{"formula": "gallium monoarsenide", "sg": "F-43m, cubic", "case": "As-site C at the 30° Ga-core Shockley partial, Burgers vector 1/6⟨112⟩, line along ⟨110⟩, glide plane (111), core structure: glide set, with its core atoms paired along the line, one defect per 16.0 Å of line", "xc": "r²SCAN", "remark": "this method missed its lab check in Si; includes the potential of a charged line, which depends on the cell", "binding energy to the dislocation (positive if they attract, Fermi level at mid-gap, charge +1 at the core and -1 in the bulk) [eV]": 0.23, "binding energy to the dislocation (positive if they attract, charge -1) [eV]": 0.16}
{"formula": "Si", "sg": "Fd-3m", "case": "interstitial Cl at the 30° Shockley partial, Burgers vector 1/6⟨112⟩, line along ⟨110⟩, glide plane (111), core structure: glide set, with its core atoms paired along the line, one defect per 15.4 Å of line", "xc": "HSE06 on r2SCAN geometries", "remark": "the same calculation in r2SCAN missed its lab check", "binding energy to the dislocation (positive if they attract, Fermi level at mid-gap, charge -1 at the core and +1 in the bulk) [eV]": 2.01, "binding energy to the dislocation (positive if they attract, charge +1) [eV]": 1.67}
{"formula": "metallic rhodium", "sg": "Fm-3m, cubic", "case": "V solute substituting for Rh at the 60° dislocation with Burgers vector 1/2⟨110⟩, Burgers vector 1/2⟨110⟩, line along ⟨110⟩, glide plane (111), one defect per 8.0 Å of line", "xc": "r2SCAN on PBEsol geometries", "remark": "this method missed its lab check in other metals", "binding energy to the dislocation (positive if they attract) [eV]": 0.15}
{"formula": "GaN", "sg": "P63mc", "case": "Si on Ga's site at the threading edge (a-type) dislocation, Burgers vector 1/3⟨11-20⟩, line along [0001], glide plane (1-100), core structure: 5/7 ring, one defect per 10.4 Å of line", "xc": "HSE06 on r2SCAN geometries", "remark": "the same calculation in r2SCAN missed its lab check in Si", "binding energy to the dislocation (positive if they attract, charge +1) [eV]": 0.83}
{"formula": "CdTe", "sg": "F-43m", "case": "O on Te's site at the perfect screw dislocation, Burgers vector 1/2⟨110⟩, line along ⟨110⟩, core structure: shuffle set, in the middle of a six-membered ring, one defect per 18.5 Å of line", "xc": "r²SCAN", "remark": "this method missed its lab check in Si", "binding energy to the dislocation (positive if they attract, Fermi level 0.12 eV above the valence band) [eV]": 0.56, "binding energy to the dislocation (positive if they attract, Fermi level 1.07 eV above the valence band) [eV]": 0.56}
{"formula": "aluminium", "sg": "Fm-3m, cubic", "case": "Al-site Sn impurity at the edge dislocation (b = 1/2⟨110⟩), Burgers vector 1/2⟨110⟩, line along ⟨112⟩, glide plane (111), one defect per 9.8 Å of line", "xc": "PBEsol", "remark": "the same calculation in r2SCAN missed its lab check", "binding energy to the dislocation (positive if they attract) [eV]": 0.44}
{"formula": "iridium", "sg": "Fm-3m, cubic", "case": "P_Ir at the 60° 1/2⟨110⟩ dislocation, Burgers vector 1/2⟨110⟩, line along ⟨110⟩, glide plane (111), one defect per 8.1 Å of line", "xc": "r2SCAN on PBEsol geometries", "remark": "this method missed its lab check in other metals", "binding energy to the dislocation (positive if they attract) [eV]": 1.62}
{"formula": "wolfram", "sg": "Im-3m, cubic", "case": "Al replacing W at a ⟨100⟩ dislocation of edge character, Burgers vector ⟨100⟩, line along ⟨011⟩, glide plane (011), one defect per 8.9 Å of line", "xc": "r2SCAN on PBEsol geometries", "remark": "this method missed its lab check", "binding energy to the dislocation (positive if they attract) [eV]": 1.33}